Computed values

Formula & Case & Theory & Remark & Result \\
\hline
amorphous Ta$_2$O$_5$ network & reaction Ta-O + CH3OH → Ta-OCH3 + H-O of one molecule with one Ta-O bond, at one 1.9 Å bond picked for a low transition state, with the attacked Ta bonded to 6 O, and the leaving O to 2 Ta at an angle of 130° to the bond & r²SCAN+rVV10 & not checked against measurements; a learned potential made the glass; other bonds change too; the search is unsure in glasses with a metal & insertion energy of the intact molecule from the gas phase to a site beside the bond in the empty glass -0.36 eV \\
H-terminated Si(100)-(2×1) (one H per dimer atom) & etch step H(g) → H (on the site's neighbour Si), with none of the surface's bonds parted, though Si-Si is stretched to 2.9 Å (the first reaction of H• near the C-Si back bond of (*Si)2(*SiH)CH; C in place of the reacting Si atom), 1.18 nm² cell & HSE06-D3(BJ)//r²SCAN+rVV10 & not checked against measurements & energy of the product state with respect to the non-interacting reactants -1.00 eV \\
amorphous Ga-Zn oxide (Ga:Zn = 1:5) & Zn atom (bonded to 3 O and 1 H; to 4 O without the defect; 1.90 Å from the defect) at an O vacancy holding one H (charge -1; as H on metal; the missing O was bonded to 2 Ga and 1 Zn; nearest metals Ga at 1.6 Å, Zn at 2.0 Å, Ga at 2.9 Å, Zn at 3.0 Å and Zn at 3.3 Å) & HSE06 on r²SCAN geometries & such values missed their lab check; a learned potential made the glass; metals trap two of the electrons, and in HSE06 such forms are almost never as stable as charge +1 & C_Q (e²qQ/h) of ⁶⁷Zn 28.4 MHz \\
alpha-phase Al$_2$O$_3$ with a clean exposed (1$\bar{1}$02) plane & ordered monolayer of the thiol C12H26S (R-SH → RS* + H*, R = dodecyl, H* on a surface anion) & r²SCAN+rVV10 on rev-vdW-DF2 geometries & this kind of calculation missed its lab check & more stable of the coverages 2.74 and 4.11 by energy per molecule 4.11 molecules/nm² \\
aqueous conversion of [Co(C2H4NO2)3]⁻ (octahedral, quartet, ligand bound by 3 amine N and 3 carboxyl O) to [Co(C2H4NO2)3]⁻ (square pyramidal, doublet, ligand bound by 3 amine N and 2 carboxyl O) & ligand, in any protonation state: glycinate & PBE0-D3(BJ)/SMD//B3LYP-D4 with no outer waters & not checked against measurements & standard ΔG at 25 °C 72.1 kJ mol⁻¹ \\
H$_2$ adsorbed on O-precovered (14.8 nm⁻²) Si-terminated Mo$_3$Si(110) & 1.35 nm² cell & RPBE//rev-vdW-DF2 & the same calculation in rev-vdW-DF2 missed its lab check on clean surfaces; the surface itself rearranges; the layer rearranges into a lower form than its reference; it binds differently on the clean surface & ΔΔE_ads vs. clean surface (positive = weaker binding) 0.17 eV \\
m-Hf$_{0.5}$Zr$_{0.5}$O$_2$ (110) slab in vacuum (P21/c, 8 cation layers) & Hf and Zr in alternate planes, with 3 HF taken up on each face per 38 Å² cell & r²SCAN+rVV10 & not checked against measurements; sensitive to the arrangement of H & out-of-plane distance between metal-ion layers 7 and 8, numbered from the termination with the higher vacuum level 1.575 Å \\
non-crystalline In-Ga oxide of metal composition In:Ga = 2:1 & O atom (bonded to 2 In and 2 Ga; 3.36 Å from the defect) at an O vacancy holding two H (charge +2; as one H on metal and a hydroxyl; the missing O was bonded to 2 In and 2 Ga; nearest metals Ga at 1.9 Å, In at 2.2 Å, In at 2.3 Å, Ga at 3.3 Å and Ga at 3.5 Å) & LAK on r²SCAN geometries & such values missed their lab check; a learned potential made the glass & ¹⁷O quadrupole coupling constant (C_Q) -3.34 MHz \\
NH$_2$/NH-terminated β-Si$_3$N$_4$(0001) with 6.0 NH$_2$ nm⁻² and 6.0 NH nm⁻² & C atom (in a molecule with no bond to the surface; bonded to 3 H and O) of intact adsorbed Hf(MeCp)2Me(OMe), coverage 0.67 per nm² & r²SCAN on r²SCAN+rVV10 geometries & - & Bader charge on C in the ground state 0.58 e; final-state partial charge on C from Bader analysis, including the charge of the core hole -0.52 e; adsorbate's uptake of Bader electrons in response to core ionisation (overstates the charge transfer) 0.06 \\
Pt(111) with one fcc-bound O atom per four top-layer Pt atoms (2×2 periodicity) & surface O atom (bonded to Pt, and to C of the adsorbate; 0.9 Å above the adsorbate-free surface's top heavy atom) beside reacted acetic acid (split into C2H3O (on O and Pt) and OH (on Pt)), coverage 0.94 per nm² & r²SCAN ΔSCF on r²SCAN+rVV10 geometries & other products may be lower & O 1s binding energy (referenced to the Fermi level, calibrated to one measured line) 530.80 eV \\
bare GaN(10-10) & N atom (in H3N2; bonded to 2 H and N, and to Ga of the surface; donating an H bond to N) of the adsorbed product of the step N2H4 → NHNH2* + H* (N2H4 dissociates at a bond to H), coverage 1.01 per nm² & r²SCAN on r²SCAN+rVV10 geometries & the product may have lower forms & Bader charge on N in the ground state -0.90 e; final-state partial charge on N from Bader analysis, including the charge of the core hole -1.04 e; adsorbate's uptake of Bader electrons in response to core ionisation (overstates the charge transfer) 0.33 \\
the product complex of the gas-phase protolysis WH3F3 + H2 → WH4F2 + HF & singlet & ωB97M-V//ωB97X-D3(BJ) (ωB97X-V for some structures) & not checked against measurements & relative enthalpy at 298 K (vs. separated reactants) 98.9 kJ mol⁻¹ \\